formula, theory, remark, static relative permittivity
"amorphous hafnium silicon tantalum lanthanum oxide (Si/(Hf+Si+Ta+La) = 0.23, Ta/(Hf+Si+Ta+La) = 0.11, La/(Hf+Si+Ta+La) = 0.07)", r²SCAN, a learned potential made the glass, 14.377
"amorphous As–Sb–Te–Se (17 at.% As, 13 at.% Sb, 26 at.% Te and 44 at.% Se)", r2SCAN+rVV10, a learned potential made the glass, 28.3
"amorphous hafnium yttrium scandium oxide (Y/(Hf+Y+Sc) = 0.27, Sc/(Hf+Y+Sc) = 0.08)", r²SCAN, a learned potential made the glass, 21.122
amorphous Al68Ti22Si10 oxide, r²SCAN, a learned potential made the glass, 11.928
"amorphous indium zinc tungsten oxide (Zn/(In+Zn+W) = 0.35, W/(In+Zn+W) = 0.1)", r²SCAN, a learned potential made the glass, 17.013
amorphous Hf58Zr42 oxynitride with 35% N, r²SCAN, a learned potential made the glass, 25.389
"amorphous Ge–Te–Se (13 at.% Ge, 55 at.% Te and 32 at.% Se)", r2SCAN+rVV10, a learned potential made the glass, 27.2
"amorphous zirconium hafnium tantalum oxide (Hf/(Zr+Hf+Ta) = 0.29, Ta/(Zr+Hf+Ta) = 0.28)", r²SCAN, a learned potential made the glass, 21.055
"amorphous HfSiZrON (16 at.% Hf, 13.8 at.% Si, 6.5 at.% Zr, 45.9 at.% O and 17.8 at.% N)", r²SCAN, a learned potential made the glass, 15.583
amorphous hafnium zirconium titanium oxide (Hf0.63Zr0.22Ti0.15O2), r²SCAN, a learned potential made the glass, 21.586
"amorphous tin aluminum magnesium oxide (Al/(Sn+Al+Mg) = 0.31, Mg/(Sn+Al+Mg) = 0.13)", r²SCAN, a learned potential made the glass, 12.409
"amorphous SiAlON (23.3 at.% Si, 16.9 at.% Al, 35.3 at.% O and 24.5 at.% N)", r²SCAN, a learned potential made the glass, 7.103
amorphous Zn-Ga-In-O (cation ratio Zn:Ga:In = 38:37:25), r²SCAN, a learned potential made the glass, 13.189
"amorphous aluminum boron silicon oxide (B/(Al+B+Si) = 0.36, Si/(Al+B+Si) = 0.05)", r²SCAN, a learned potential made the glass, 6.454
"amorphous zinc germanium gallium zirconium oxide (Ge/(Zn+Ge+Ga+Zr) = 0.22, Ga/(Zn+Ge+Ga+Zr) = 0.14, Zr/(Zn+Ge+Ga+Zr) = 0.08)", r²SCAN, a learned potential made the glass, 11.888
amorphous Hf51Ti27Al22 oxide, r²SCAN, a learned potential made the glass, 18.428
amorphous SbSe (atomic ratio Sb:Se = 40:60), r²SCAN, a learned potential made the glass, 27.291
amorphous tin gallium oxide (Ga/(Sn+Ga) = 0.29), r²SCAN, a learned potential made the glass, 13.446
"amorphous zirconium titanium scandium hafnium oxide (Ti/(Zr+Ti+Sc+Hf) = 0.24, Sc/(Zr+Ti+Sc+Hf) = 0.19, Hf/(Zr+Ti+Sc+Hf) = 0.14)", r²SCAN, a learned potential made the glass, 25.186
amorphous indium hafnium oxide (Hf/(In+Hf) = 0.13), r²SCAN, a learned potential made the glass, 16.955
amorphous Hf51Ba17Al16Ta16 oxide, r²SCAN, a learned potential made the glass, 15.267
"amorphous AlSiON (25 at.% Al, 14.7 at.% Si, 47 at.% O and 13.3 at.% N)", r²SCAN, a learned potential made the glass, 7.218
amorphous La-Al-O (cation ratio La:Al = 84:16), r²SCAN, a learned potential made the glass, 22.913
amorphous Si84La16 oxynitride with 79% N, r²SCAN, a learned potential made the glass, 12.285
"amorphous Ge–Si–Te (23 at.% Ge, 25 at.% Si and 52 at.% Te)", r²SCAN, a learned potential made the glass, 17.472
amorphous Zr44Hf25Ti25Ta6 oxide, r²SCAN, a learned potential made the glass, 22.284
"amorphous lutetium hafnium aluminum oxide (Hf/(Lu+Hf+Al) = 0.37, Al/(Lu+Hf+Al) = 0.23)", r²SCAN, a learned potential made the glass, 14.920
"amorphous aluminum titanium lanthanum oxide (Ti/(Al+Ti+La) = 0.22, La/(Al+Ti+La) = 0.05)", r²SCAN, a learned potential made the glass, 12.521
"amorphous tin indium aluminum oxide (In/(Sn+In+Al) = 0.17, Al/(Sn+In+Al) = 0.06)", r²SCAN, a learned potential made the glass, 15.329
"amorphous silicon magnesium lithium oxide (Mg/(Si+Mg+Li) = 0.4, Li/(Si+Mg+Li) = 0.1)", r²SCAN, a learned potential made the glass, 7.087
"amorphous Ge–Se–S (6 at.% Ge, 37 at.% Se and 57 at.% S)", r²SCAN, a learned potential made the glass, 5.879
"amorphous aluminum yttrium silicon oxide (Y/(Al+Y+Si) = 0.36, Si/(Al+Y+Si) = 0.15)", r²SCAN, a learned potential made the glass, 10.281